{"compound": "intermediate of the gas-phase abstraction MoO2Br2 + SiH3 → MoO2Br + SiH3Br", "system": "doublet, with both the old and the new bonds, off the path", "method": "r²SCAN-D4//ωB97X-D3(BJ)", "remark": "not checked against measurements", "enthalpy relative to the separated reactants at 298 K [kJ/mol]": -60.5}
{"compound": "the reactant complex of the gas-phase ligand exchange Al(CH3)2Cl + SiH3N(CH3)2 → Al(N(CH3)2)(CH3)Cl + SiH3CH3", "system": "singlet", "method": "PW6B95-D3(BJ)//ωB97X-D3(BJ)", "remark": "not checked against measurements", "enthalpy relative to the separated reactants at 298 K [kJ/mol]": -108.9}
{"compound": "entrance-channel complex of the gas-phase CH3CH2OH + c-(OSiH2OSiH2) → CH3CH2OSiH2OSiH2OH reaction", "system": "singlet; second reactant: a molecular model of a siloxane ring of two Si; surface modeled: silica", "method": "PW6B95-D3(BJ)//ωB97X-D3(BJ)", "remark": "not checked against measurements", "enthalpy relative to the separated reactants at 298 K [kJ/mol]": -31.1}
{"compound": "the product complex of the gas-phase ligand exchange Ga(CH3)3 + AlCl3 → Ga(CH3)2Cl + Al(CH3)Cl2", "system": "singlet", "method": "PBE0-D3(BJ)//ωB97X-D3(BJ)", "remark": "not checked against measurements", "enthalpy relative to the separated reactants at 298 K [kJ/mol]": -143.7}
{"compound": "reactant complex of the gas-phase reaction Hf(CH3O)(MeCp)2(CH3) + SiH3NHSiH3 → Hf(N(SiH3)2)(MeCp)2(CH3) + CH3OH", "system": "singlet; second reactant: a molecular model of an imide bridge; surface modeled: silicon nitride", "method": "ωB97M-V//ωB97X-D3(BJ)", "remark": "not checked against measurements", "enthalpy relative to the separated reactants at 298 K [kJ/mol]": -33.1}
{"compound": "reactant complex of the gas-phase insertion Si(CH3)3(N(CH3)2) + SiF2 → CH3N(CH3)Si(CH3)2SiF2CH3", "system": "singlet", "method": "PW6B95-D3(BJ)//ωB97X-D3(BJ)", "remark": "not checked against measurements", "enthalpy relative to the separated reactants at 298 K [kJ/mol]": -83.6}
{"compound": "product complex of the gas-phase ligand exchange Ru(C2H5)Cp(CO)2 + AlI3 → RuCpI(CO)2 + Al(C2H5)I2", "system": "singlet", "method": "PW6B95-D3(BJ)//ωB97X-D3(BJ)", "remark": "not checked against measurements", "enthalpy relative to the separated reactants at 298 K [kJ/mol]": -109.2}
{"compound": "the product complex of the gas-phase ligand exchange SiBr4 + AlH(CH3)2 → SiHBr3 + Al(CH3)2Br", "system": "singlet", "method": "PW6B95-D3(BJ)//ωB97X-D3(BJ)", "remark": "not checked against measurements", "enthalpy relative to the separated reactants at 298 K [kJ/mol]": -122.3}
{"compound": "post-abstraction complex for MoCl5 + SiH3 → MoCl4 + SiH3Cl (gas phase)", "system": "triplet", "method": "ωB97M-V//ωB97X-D3(BJ)", "remark": "not checked against measurements", "enthalpy relative to the separated reactants at 298 K [kJ/mol]": -323.2}
{"compound": "reactant-side complex (gas-phase ligand exchange, MoO2Br2 + Al(CH3)3 → MoO2(CH3)Br + Al(CH3)2Br)", "system": "singlet", "method": "ωB97M-V//ωB97X-D3(BJ)", "remark": "not checked against measurements", "enthalpy relative to the separated reactants at 298 K [kJ/mol]": -41.3}
{"compound": "pre-reactive complex of the abstraction Pt(CH3)2(CO)2 + H → Pt(CH2)(CH3)(CO)2 + H2 in the gas phase", "system": "doublet", "method": "PW6B95-D3(BJ)//ωB97X-D3(BJ)", "remark": "not checked against measurements", "enthalpy relative to the separated reactants at 298 K [kJ/mol]": 0.2}
{"compound": "the reactant complex of the gas-phase reaction Hf(N(CH3)2)3Cp + HOSiH2OSiH2OH → Hf(OSiH2OSiH2OH)(N(CH3)2)3 + CpH", "system": "singlet; path: proton relay through the neighboring OH; second reactant: a molecular model of a pair of neighbouring silanols; surface modeled: silica", "method": "r²SCAN-D4//ωB97X-D3(BJ)", "remark": "not checked against measurements", "enthalpy relative to the separated reactants at 298 K [kJ/mol]": -73.7}
{"compound": "TaBr5···HCOOH precursor complex on the gas-phase protolysis pathway to Ta(HCOO)Br4 + HBr", "system": "singlet", "method": "PBE0-D3(BJ)//ωB97X-D3(BJ)", "remark": "not checked against measurements", "enthalpy relative to the separated reactants at 298 K [kJ/mol]": -78.2}
{"compound": "intermediate of the gas-phase ligand exchange Pt(CH3)2(cod) + AlH3 → PtH(CH3)(cod) + AlH2(CH3)", "system": "singlet, with both the old and the new bonds; cod: 1,5-cyclooctadiene", "method": "r²SCAN-D4//ωB97X-D3(BJ)", "remark": "not checked against measurements", "enthalpy relative to the separated reactants at 298 K [kJ/mol]": -91.7}
{"compound": "reactant-side complex (gas-phase ligand exchange, SnCl4 + AlI3 → SnCl3I + AlClI2)", "system": "singlet", "method": "r²SCAN-D4//ωB97X-D3(BJ)", "remark": "not checked against measurements", "enthalpy relative to the separated reactants at 298 K [kJ/mol]": -28.0}
{"compound": "the product complex of the gas-phase abstraction GaF3 + SiH3 → GaF2 + SiH3F", "system": "doublet", "method": "PBE0-D3(BJ)//ωB97X-D3(BJ)", "remark": "not checked against measurements", "enthalpy relative to the separated reactants at 298 K [kJ/mol]": -143.3}